Simulation summary

We ran r2SCAN on Ga<sub>2</sub>La<sub>3</sub>Pd<sub>4</sub> (C2/m, monoclinic) and found that its interband contribution to ε<sub>2</sub> at 0.5 eV is 97, its interband contribution to ε<sub>2</sub> at 0.75 eV is 51, its interband contribution to ε<sub>2</sub> at 1 eV is 35, its interband contribution to ε<sub>2</sub> at 1.25 eV is 27, its interband contribution to ε<sub>2</sub> at 1.5 eV is 21 and its interband contribution to ε<sub>2</sub> at 2 eV is 12.

When CuO<sub>8</sub>P<sub>2</sub>Zn<sub>2</sub> (P-1, triclinic) is calculated with r2SCAN, the elastic stiffness constant C<sub>45</sub> is -7.2 GPa, the elastic stiffness constant C<sub>46</sub> is 3.2 GPa and the elastic stiffness constant C<sub>56</sub> is -5.9 GPa.